Ni2Al (Cmc2_1, No. 36) | DFT-PBEsol | lowest zone-center optical phonon frequency (negative if imaginary) 83.06 cm⁻¹
Cd6Te5Se (Cm, No. 8), (010)-plane biaxial strain: +0.75% | DFT-PBEsol | V/N 33.4 Å³ per atom
ordered GaTe0.5Se0.5 (R-3m, No. 166), shear strain of +1.5% between the [11-20] and [1-100] directions | DFT-PBEsol (remark: doubtful: the differences between the cells may be largely numerical noise or rounding) | intraband plasma frequency ωp (isotropic average) 7.383 eV | directionally averaged resistivity–mean free path product 10.13 10⁻¹⁶ Ω m²
CsIrS2 (R3m, No. 160) | DFT-PBEsol | stiffness matrix element C13 40.77 GPa | stiffness matrix element C33 109.8 GPa | stiffness matrix element C44 32.03 GPa | VRH Poisson's ratio 0.271 | polycrystalline longitudinal sound velocity 4.238 km/s | vt (polycrystal) 2.376 km/s